{"formula": "monoclinic Ti₅In₂", "sg": "No. 12", "case": "Tl_In center, 1/8 substitution", "xc": "MACE-MPA-0 (machine-learned potential)", "substitution energy E_sub [eV]": 0.5}
{"formula": "alpha-Sn", "sg": "Fd-3m", "case": "Pd substituting for Sn, 1 in 32", "xc": "TM", "remark": "doubtful: it includes the strain energy of another functional's geometry", "substitution energy E_sub [eV]": 0.9}